Calculated properties

- tetragonal Ba2Cu2SeSF2 (P4mm): r2SCAN meta-GGA electronic part of the relative permittivity (εel) 5.25, ε0 − ε∞ 7.95, index of refraction (n) 2.29, birefringence δ 0.365, electronic zero-frequency reflectivity R(0) 0.154, αel 22.1 Å³ per formula unit
- KAs4O6Cl (P6/mmm): r²SCAN+rVV10 nearest-neighbour As–O distance 1.80 angstrom, nearest-neighbour K–O distance 3.06 angstrom, nearest-neighbour As–Cl distance 3.52 angstrom
- AgCuHgGeSe4 (I-4), holes: r²SCAN + SOC (remark: The undoped crystal's own electrons and holes change the coefficient by 10 μV/K or more up to 10¹⁹ per cm³ at 300 K, up to 10²⁰ at 600 K and up to 10²⁰ at 900 K, and the second set's often at heavier doping and lower temperature too. Those values, of which some even have their sign reversed, hang on the gap, and on giving electrons and holes the same relaxation time. r2SCAN can close a real gap) thermoelectric power at 300 K and a carrier density of 1e+18 cm⁻³ -49 μV/K, thermoelectric power at 300 K and a carrier density of 1e+19 cm⁻³ 114 μV/K, thermoelectric power at 300 K and a carrier density of 1e+20 cm⁻³ 159 μV/K, thermoelectric power at 300 K and a carrier density of 1e+21 cm⁻³ 63 μV/K
- Zn2GaTaN4 (Pmn21), at 600 K: r2SCAN meta-GGA κph ∥ a 18 W/m·K, lattice thermal conductivity along the b axis 16 W/m·K, phonon thermal conductivity parallel to c 19 W/m·K
- kesterite-type Cu2ZnSiSe4: r2SCAN meta-GGA root-mean-square displacement of selenium along the c axis at 298 K 0.095 angstrom, root-mean-square displacement of selenium perpendicular to the c axis at 298 K 0.094 angstrom
- tetragonal Hf-Nb-Zn compound Hf2Nb2Zn (I4/mmm): r2SCAN meta-GGA unscreened plasma frequency 5.2 eV, ⟨v_F²⟩^(1/2) 0.42 ×10⁶ m/s, Fermi-level density of states g(EF) summed over spin 1.09 per eV per atom, λe-ph 0.87, transport EPC parameter 0.85, phonon energy ħω where cumulative λtr(ω) reaches λtr/2 16 meV
- Li2Ba2US5 (C2/m), at 600 K: r2SCAN meta-GGA median vg (heat carriers, lowest-κ direction) 1.2 km s⁻¹, median phonon scattering time for heat-carrying modes in the direction of poorest heat conduction 8.9 ps
- anti-CdI2-type Ti2O (P-3m1), 300 K: r2SCAN meta-GGA (remark: metallic, and in good metals electrons carry most of the heat; the lattice part leaves out scattering by electrons, so may be too high) electronic thermal conductivity κe at 300 K estimated using the Wiedemann-Franz law 38 W/m·K, κ_lat 42 W/m·K, κL (isotopically pure) 47 W/m·K, phonon thermal conductivity for a grain size of 100 nm 27 W/m·K, phonon thermal diffusivity Dph 15 mm²/s, volumetric specific heat at constant volume 2.82 MJ/(m³ K), heat-capacity-weighted phonon–phonon linewidth in per cent of frequency 0.50
- orthorhombic Ag5VS4F2 (Amm2): r²SCAN + SOC (remark: The undoped crystal's own electrons and holes change the coefficient by 10 μV/K or more up to 10¹⁹ per cm³ at 600 K and up to 10²⁰ at 900 K, and the second set's often at heavier doping and lower temperature too. Those values hang on the gap, and on giving electrons and holes the same relaxation time. r2SCAN usually makes a gap too narrow. HSE06 gives these bands a gap of 1.10 eV) Seebeck coefficient along c at zero doping and T = 300 K -84 μV/K, Seebeck coefficient along c at zero doping and T = 600 K -16 μV/K, Seebeck coefficient along c at zero doping and T = 900 K 1 μV/K
- monoclinic SrPbCdO2Br2 (Cm), 300 K: r2SCAN meta-GGA third- to second-order force ratio F3/F2 in percent at classical thermal displacements 20, percent of heat-carrying phonon scattering due to four-phonon processes 17, percent of lattice heat conduction due to interband phonon tunneling 9
- LiZnPS4 (I-4), at 600 K: r2SCAN meta-GGA κph ∥ a 2.0 W/m·K, lattice thermal conductivity along the b axis 2.0 W/m·K, phonon thermal conductivity parallel to c 2.6 W/m·K
- trigonal yttrium aluminum fluoride (Y2AlF9) (P-3m1), electrons in the conduction band: r²SCAN + SOC thermoelectric power at 300 K and a carrier density of 1e+18 cm⁻³ -437 μV/K, thermoelectric power at 300 K and a carrier density of 1e+19 cm⁻³ -244 μV/K, thermoelectric power at 300 K and a carrier density of 1e+20 cm⁻³ -87 μV/K